Simulation summary

Task: estimate the HSE06 result for the (100) face of Ca2Mg5Y (I4/mmm) (d_slab = 13.3 Å) (remark: doubtful: it includes the strain energy of another functional's geometry).
Answer: surface energy σ 0.7 J/m2

Q: What does r²SCAN give for a neutral As vacancy in LiBeAs (P63mc) (72-atom cell, from the pure elements)?
A: The formation enthalpy is 4.4 eV.

Task: estimate the HISS+SOC result for the (001) face of YRuO4 (P21/c) (d_slab = 3.6 Å).
Answer: N(E) within ~0.2 eV of E_F 0.306 states/eV per atom

Q: What does PET-MAD-S 1.6+D3(BJ) (machine-learned potential) give for NaBaHgBi (F-43m)?
A: The volume is 33 Å³/atom.